DFT results

- Rb2CuRhCl6 (space group Fm-3m): DFT-r2SCAN modulus of rigidity 15.9 GPa, Young's modulus (Y) 42.7 GPa, Poisson's coefficient ν 0.34, calculated density 3.93 g/cm^3, bulk modulus −V(∂P/∂V) 44.2 GPa, universal anisotropy index A^U 0.99
- TaNb2Rh (space group P42/mmc): DFT-r2SCAN reflectivity at 450 nm 66 %, reflectivity at 550 nm 66 %, reflectivity at 633 nm 65 %, reflectivity at 650 nm 66 %